Computed values

Crystal, System, Theory, Remark, Isotropic hyperfine interaction constant of the ¹⁷O nucleus [MHz], Smallest-magnitude principal value of the ¹⁷O hyperfine tensor [MHz], Intermediate-magnitude ¹⁷O A-tensor principal component [MHz], Oxygen-17 principal hyperfine parameter A of largest magnitude [MHz]
amorphous InGaZnO4, "O atom (neighbours Zn at 1.96 Å (which has 4 O), In at 2.18 Å (4 O), In at 2.19 Å (3 O), In at 2.22 Å (5 O); 3.36 Å from the defect) at an O vacancy holding one H (charge 0; as H on metal; the missing O was bonded to 2 In and 1 Zn; nearest metals In at 1.9 Å, In at 2.2 Å, Zn at 2.4 Å, Ga at 3.4 Å and Ga at 3.6 Å)", r2SCAN meta-GGA, not checked against measurements; a learned potential made the glass; it may ionize in a larger cell; this form is never the stable one in HSE06, -100, -89.0, -89.0, -123